With harmonic transition-state theory on r2SCAN+rVV10//rev-vdW-DF2, we obtain for the reaction Ni(EtCp)2* → Ni(cyclo[C(CHCH3)CHCHCHCH])(EtCp)* + H* on Al/Ni-terminated NiAl(110) (remark: the same calculation in rev-vdW-DF2 missed its lab check on barriers; an adsorbate's ring lies on the surface, and has nearly left its metal) a base-10 logarithm of the per-site reverse rate constant in s⁻¹ at 300 °C and unit coverages of 0.6.
Calculations on the recoil ejection of AlF from the surface of (111)-oriented aluminum with 21.8 × 10¹⁴ fluorine atoms/cm² added to its bare surface (AlF incl. shared ligands, outward surface-normal recoil of 12.74 eV (one trajectory), 3 Al-Al, 5 Al-F, 1 F-Al surface bonds, Al 1.01 Å below the top atom, 0.83 nm² cell, 0 K, fragment: kicked atoms plus attached ligands, detached ones removed) with r2SCAN molecular dynamics yield a spin moment integrated in the departing fragment's atomic spheres at 85.7 fs of 0.00 Bohr magnetons, a spin moment integrated in the departing fragment's atomic spheres at 111.96 fs of 0.00 Bohr magnetons, a spin moment integrated in the departing fragment's atomic spheres at 137.9 fs of 0.00 Bohr magnetons, a spin moment integrated in the departing fragment's atomic spheres at 163.4 fs of 0.00 Bohr magnetons and a spin moment integrated in the departing fragment's atomic spheres at 187.22 fs of 0.00 Bohr magnetons.
With r2SCAN on r2SCAN+rVV10 geometries, we obtain for a Ta atom (bonded to 5 N, and to N of the surface) of intact adsorbed Ta(NMe2)5 on pristine (0001) facet of β-phase Si3N4 (surface concentration Γ = 0.67 nm⁻²) (remark: the surface is metastable, as it has a lower form; at best metastable, as a reacted form is lower) an atoms-in-molecules (AIM) charge on Ta in the ground state of 2.57 e.
With r2SCAN+rVV10 on rescaled r2SCAN geometries, we obtain for the bound F–vacancy pair, with the vacancy on the V site, in hexagonal vanadium disilicide in P6_222, hexagonal (F uptake from HF with H2 evolution, at a site bordered by 3 Si, counting the cost of creating the vacancy by moving one V to its elemental phase) (remark: not checked against measurements) a solution energy E_sol excluding zero-point energy of 4.80 eV and an energy of dissolution (r2SCAN ZPVE included) of 4.74 eV.
With optB88-vdW//rev-vdW-DF2, we obtain for the reaction Ir(C2H4)2(acac)* → Ir(CH3C(O)CC(CH3)O)(C2H4)2* + H* on Ir(211) precovered with 4.4 Al per nm² (1.82 nm² cell, acac: acetylacetonate) (remark: the same calculation in rev-vdW-DF2 missed its lab check on clean surfaces' barriers; an adsorbed state may be short-lived; the barrier may be far too high, as the path may not begin at the reactant's lowest pose) an energy barrier for the surface reaction from the adsorbed initial state of 0.55 eV.
With harmonic transition-state theory on rev-vdW-DF2, we obtain for the reaction Al(C2H5)3Cl* + Cu* → Al(C2H5)2Cl* + Cu(C2H5)* on Al/Cu-terminated θ-CuAl2(101) (remark: this method missed its lab check on barriers; only an estimate, as no saddle converged) a log10 of the forward rate coefficient in s⁻¹ per surface site at 200 °C, for unit coverages of the reactants of 9.2, a log10 of the forward rate coefficient in s⁻¹ per surface site at 300 °C, for unit coverages of the reactants of 9.7, a log10 of the forward rate coefficient in s⁻¹ per surface site at 400 °C, for unit coverages of the reactants of 9.9 and a base-10 logarithm of the per-site reverse rate constant in s⁻¹ at 300 °C and unit coverages of 4.7.
Calculations on the gas-phase abstraction Ga(C2H5)3 + Br → Ga(C2H4)(C2H5)2 + HBr with PBE0-D3(BJ)//ωB97X-D3(BJ) (remark: the same calculation in ωB97M-V missed its lab check on activation energies; the saddle lies below the separated products) yield a Δ‡H at 298 K (doublet PES, referenced to separated reactants) of -12.4 kJ/mol.
Calculations on a struck Te lattice atom in antimony tritelluride (quintuple-layer tetradymite, 6 bonded Sb, 140 atoms at 0 K with the r2SCAN+rVV10 lattice, PKA direction roughly 3° from [11-20], 45° from pointing at a bonded neighbour, its line passing 0.2 Å from the Te atom 4.3 Å ahead, a single 22.6 eV recoil event) with r2SCAN molecular dynamics (remark: may depend on the cell's size, as an interstitial ended nearer an image of its vacancy) yield a number of surviving Sb vacancies of 0.00, a number of surviving Te vacancies of 1, a residual misplaced atom count (interstitial, shifted or anti-site) of 2, a number of replacement atoms (excluding antisites) of 2 and a final PKA displacement of 4.2 Å.
With optB88-vdW//rev-vdW-DF2, we obtain for the surface reaction SiI3* → SiI2* + I* on nickel-terminated δ-Ni2Si(100) (axes b < a < c) precovered with 13.4 silicon atoms/nm² (surface cell area 1.05 nm²) (remark: the same calculation in rev-vdW-DF2 missed its lab check on clean surfaces' barriers; the surface itself rearranges; the clean surface's value is doubtful) an E_TS(covered) − E_TS(clean), both relative to the gas phase of 1.63 eV.
Calculations on N on O's site next to N on O's site in monoclinic ZrO2 in P21/c (charge -1, spin 1/2, on the O site with 4 Zr at a mean 2.21 Å and the O site with 4 Zr at a mean 2.21 Å, about Ci symmetry, nucleus: Zr with 5 O at 2.07 to 2.30 Å and 2 N at 2.12 to 2.26 Å, 2.12 Å from the atom with the most spin, mean of 2 alike) with PBEsol on HSE06 geometries (remark: this charge is never the stable one; the sign means little, as η is near 1) yield an e²qQ/h (⁹¹Zr) of 30.5 MHz.
Calculations on an O atom (bonded to 2 In and 1 Ga at 1.91 to 2.41 Å) in a-In–Ga–Zn–O with cation ratio In:Ga:Zn = 2:1:3 (non-defective cell, melt-quench realization 5) with HSE06 on r2SCAN geometries (remark: such values missed their lab check; a learned potential made the glass) yield a nuclear quadrupole coupling constant C_Q of ¹⁷O of 6.04 MHz.
With HISS, we obtain for the point defect Sb_Hf in zircon-type hafnium(IV) silicate (total magnetic moment 1 μB for q = -2 and 0 μB for q = -3) (remark: one charge is never the lowest (negative U); a lower electronic state was found; such values missed their lab check) an optical ionization energy (vertical) for electron detrapping from charge -3 of 3.75 eV and a vertical optical emission energy, defect to valence band, charge -3 before capture of 4.46 eV.